PBEsol run on Si with 2 B, 1 F and 1 H added and 1 host atom(s) removed (charge state −1, configuration 462253) finished: energy referenced to the starting point = -0.32 eV